Simulation summary

Formula  Symmetry  System  Functional  CBM depth below vacuum [eV]
SrCu(OH)4·H2O  P2/c  (100) surface plane, H-terminated, with H and O beneath, from the bulk band edges  r²SCAN  2.83